{"formula": "NbFeCo", "sg": "Imma", "xc": "r2SCAN meta-GGA", "theoretical band gap [eV]": 0.00}